Calculated properties

We ran r2SCAN meta-GGA on a sheet of HfSTe (+2.4% biaxial strain in its plane) (remark: doubtful) and found that its electron affinity is 4.59 eV.